First-principles data

(dimethylamino)dimethyl(3,3,3-trifluoropropyl)silane adsorbed on amorphous HfO₂ with 6.7 OH per 100 Å² of surface (1.19 nm² cell) was studied in r2SCAN+rVV10 (remark: one patch of a glass that a learned potential made), where its minimum N(molecule)–Hf(surface) distance equals 2.68 angstrom, its Δd_max(Si–N)/d0 upon adsorption equals 4 % and its Q_Bader(adsorbate) equals 0.00 e.